crystal, space group, system, experimental value, theory, ionisation energy [eV]
Cs4RuO4, -, "thin (010)-oriented layer, about 13 Å thick (on the ordered crystal's own axes)", -, HISS, 4.74
PbCd2ZnSe4, "Cm, #8", "(010)-oriented surface, 8.5 Å film", -, LDA, 5.41
tin disulfide (SnS2), "R-3m, #166", "ultrathin sheet, 3 layers", "SnS2 (P-3m1): ionisation energy = 6.44 eV (single crystal, 300 K, slight surface contamination, possible band bending, XPS)", HSE06+D3, 7.38
BaMgF4, Cmcm, "(010) surface, 14.4 Å film", -, PBEsol, 8.32
FrLiHgSe2, "I-4m2, #119", "(100)-oriented surface, 4.4 Å film", -, PBEsol, 4.81
Ba2Ag2AsSb, "P-6m2, #187", "(11-20)-oriented surface, 9.4 Å film", -, HISS, 3.86
sodium hexafluoroscandate (Na3ScF6), "P21/c, #14", "(001)-oriented surface, 8.1 Å film", -, HSE06, 9.12
Ga3B2P3Sb2, R3m, "(11-20) surface, 3.8 Å film", -, HSE06, 5.58